Computed values

At the r2SCAN level, V2Sr3H2O5 (space group I4/mmm) shows a calculated density of 4.64 g/cc, a cohesive energy of 5.14 eV per atom and an electronic DOS g(EF) of 0.172 per eV per atom.
According to optB86b-vdW, BF3 (space group P3_121) has a calculated density of 2.09 g/cc and an energy relative to competing phases of -519 meV atom⁻¹. Experiment gives BF3 (phase not stated) a density of 1.87 g/cm³ (143 K, solid, relative density).
At the r2SCAN level, AgBa2O3Br (space group Cmcm) shows a calculated density of 5.26 g/cc, an energy relative to competing phases of 60 meV atom⁻¹ and a cohesive energy of 4.28 eV per atom.
At the r2SCAN level, CuCsO2 (space group Cmcm) shows a calculated density of 4.33 g/cc, an energy relative to competing phases of -78 meV atom⁻¹ and a cohesive energy of 3.71 eV per atom.
At the r2SCAN level, CuMg (space group Pm-3m) shows a calculated density of 4.81 g/cc, a cohesive energy of 2.86 eV per atom and an electronic DOS g(EF) of 0.28 per eV per atom.
At the r2SCAN+rVV10 level, BeB2 (space group F-43m) shows a calculated density of 2.55 g/cc, an energy relative to competing phases of 91 meV atom⁻¹ and a cohesive energy of 5.51 eV per atom. Measurements on BeB2 (phase not stated) find a density of 2.42 g/cm³ (theoretical density).
According to PBE, Be3Ni3Sc4Si2 (space group Amm2) has a calculated density of 4.47 g/cc, an energy relative to competing phases of 43 meV atom⁻¹, a cohesive energy of 4.81 eV per atom and an electronic DOS g(EF) of 0.58 per eV per atom.
At the PBE level, MnLa4 (space group P-3m1) shows a calculated density of 6.15 g/cc, an energy relative to competing phases of 243 meV atom⁻¹, a cohesive energy of 3.93 eV per atom and an electronic DOS g(EF) of 1.58 per eV per atom.
According to r2SCAN+rVV10, half-Heusler LaPtBi (space group F-43m) has a calculated density of 10.96 g/cc, an energy relative to competing phases of -56 meV atom⁻¹, a cohesive energy of 5.45 eV per atom and an electronic DOS g(EF) of 0.00 per eV per atom.
According to r2SCAN+U, CrYCaO4 (space group Aem2) has a calculated density of 4.84 g/cc and an energy relative to competing phases of 47 meV atom⁻¹.
According to r2SCAN+U, Fe2Li3O5 (space group P1) has a calculated density of 4.01 g/cc.
At the r2SCAN level, Co2IrPd2 (space group Immm) shows a calculated density of 12.85 g/cc, an energy relative to competing phases of 74 meV atom⁻¹ and an electronic DOS g(EF) of 0.84 per eV per atom.
At the PBE level, Ga2NiY (space group Cmcm) shows a calculated density of 6.82 g/cc, an energy relative to competing phases of -40 meV atom⁻¹, a cohesive energy of 4.21 eV per atom and an electronic DOS g(EF) of 0.41 per eV per atom.
At the r2SCAN+rVV10 level, N2H8MnCl6 (space group I4/m) shows a calculated density of 2.24 g/cc, an energy relative to competing phases of -45 meV atom⁻¹ and a cohesive energy of 3.22 eV per atom.
At the r2SCAN+rVV10 level, BiTlCs2As2 (space group Cmcm) shows a calculated density of 6.63 g/cc, an energy relative to competing phases of 85 meV atom⁻¹, a cohesive energy of 2.48 eV per atom and an electronic DOS g(EF) of 0.17 per eV per atom.
According to r2SCAN+U+rVV10, MoKCs2Cl6 (space group Fm-3m) has a calculated density of 3.28 g/cc and an energy relative to competing phases of -14 meV atom⁻¹.